Simulation summary

Formula, Symmetry, Case, Theory, Calculated VBM–CBM gap [eV]
CdSb2, P-3m1, -, DFT (PBEsol), 0.00
monoclinic cesium uranyl tetrachloride, C2/m, "(010) biaxial strain, ε = +3%", M05, 5.05
rhombohedral W2ZnLa2Sr2O12, R-3, with the lattice vectors of Ba2La2ZnW2O12, HSE03, 4.45
tetragonal HgK2SiTe4, I-42m, [001] axis strained uniaxially by +1.5%, DFT (PBEsol), 0.68
monoclinic sodium pyrosilicate, P2/c, "(001) plane strained biaxially by +2%, remaining dimensions unchanged", GW (G₀W₀@r2SCAN), 5.91
triclinic HgLi2GeS3Se, P1, "P1-type order, 67% pairs of dissimilar atoms", hybrid DFT (HSE06), 2.98
tetragonal Al4InAs4Sb, I-4m2, -, DFT (PBEsol), 0.84
Nb4W2Mo3, P-3m1, -1% biaxial strain in the (0001) plane, DFT (PBEsol), 0.00